Simulation summary

Al3As2InNP (No. 25) by M06-SX → calculated bandgap energy 1.1 eV
RhZnSn (F-43m), (110) surface, 10.7 Å film by HSE → calculated bandgap energy 0.0 eV
PbPdYb (No. 189) by HSE12s → calculated bandgap energy 0.0 eV
Mg5Pt3 (No. 140), (101) slab, 9.4-Å-thick slab by r2SCAN+SOC → calculated bandgap energy 0.0 eV
MoS3SeTa (No. 8), two-dimensional (2D) nanosheet, 3-layer-thick film by HISS → calculated bandgap energy 0.0 eV
MoRu2Ni (Imm2), (100) surface, 6.8 Å film by r²SCAN → calculated bandgap energy 0.0 eV
HfO11Sr4Ti3 (No. 6) by HSE (remark: doubtful) → calculated bandgap energy 0.2 eV
GaHf2N (No. 166), (11-20) slab, 9.5-Å-thick slab by BLYP → calculated bandgap energy 0.0 eV
C3NTi3V (No. 160), (11-20) slab, 7.5-Å-thick slab by HSE → calculated bandgap energy 0.0 eV
Ag2Al2Ba (No. 129), (100) slab, 4.6-Å-thick slab by HSE → calculated bandgap energy 0.0 eV
Rb3BAs2 (C2/c) by HISS → calculated bandgap energy 2.2 eV
CuMoPt2 (No. 123) by r²SCAN → calculated bandgap energy 0.0 eV